DFT results

r2SCAN predicts that the (010) Zn₂InPN₄ surface (space group Pmn2₁) (Zn₂N₂ termination above N) has a surface relaxation Δz of the outer N atoms (relative to the slab center, outward positive) of -0.03 Å and a surface relaxation Δz of the outer Zn atoms (relative to the slab center, outward positive) of -0.27 Å.